Simulation summary

compound & space group & system & theory & result \\
\hline
Ba$_4$OF$_6$ & P4$_2$/nmc, No. 137 & - & hybrid DFT (HSE06) & total magnetic moment per atom 0.00 μB/atom \\
NiAl3 & Pnma & (011) surface, no spin & DFT (r2SCAN) & work function Φ 4.46 eV \\
lithium calcium orthosilicate & I$\bar{4}$2m, No. 121 & - & G₀W₀@r²SCAN & minimum vertical band gap from one-shot GW with spin-orbit coupling 9.12 eV; calculated G₀W₀+SOC gap difference E$_g$(direct) − E$_g$(fundamental) 0.48 eV \\
Li2Cd3O4 & C2/m & - & DFT (r2SCAN) & average volume per atom 12.4 Å^3/atom \\